Simulation summary

Within PBE, HfTiSbP [P6$_{3}$mc, no. 186] (remark: without LO-TO splitting) is found to have a highest-frequency Γ mode without LO–TO splitting of 382 cm^-1.
Within r2SCAN+rVV10, a sheet of 2H-WSSe [P63mc] (2 layers) is found to have a direction-averaged hole mass m$_{h}$ (harmonic mean) of 1.226 mₑ.
Within HSE06@PBE, the In$_{2}$SeS (100) surface [Pmn2$_{1}$, no. 31] (4.1-Å-thick slab) is found to have a VBM depth below vacuum of 6.03 eV.
Within PBE+D3(BJ), Cd$_{3}$ZnTeSe$_{3}$ [R3m, no. 160] is found to have a conduction-band effective mass of 0.05 mₑ.
A Ga-for-Ge substitution (next to 2 S and 2 Se) in Ge$_{2}$SSe$_{3}$ [C2, no. 5] (1-in-12 replacement) was studied in AM05 (remark: doubtful: the moment doesn't fit the electron count, so bands are partly filled on this k-mesh), where its total magnetization of the cell equals 0.754 Bohr magnetons and its largest local spin magnetic moment μ$_{spin}$ equals 0.078 Bohr magnetons.
An As-for-Si substitution (next to 6 Si, 5 Ti and 1 W) in WTi$_{3}$Si$_{2}$Ge$_{2}$ [Pm, no. 6] (1-in-8 replacement) was studied in r2SCAN, where its mean density of states in a window of roughly ±0.4 eV centred on E$_{F}$ equals 0.548 states/eV per atom.
SrCaMoWO$_{8}$ [I$\bar{4}$, no. 82] was studied in SevenNet-l3i5 (machine-learned potential), where its mean atomic volume equals 14.5 A^3/atom.
Within GFN1-xTB (tight binding), Si2CGe [P3m1] is found to have a mean density of states in a window of roughly ±0.4 eV centred on E$_{F}$ of 0.072 states/eV per atom.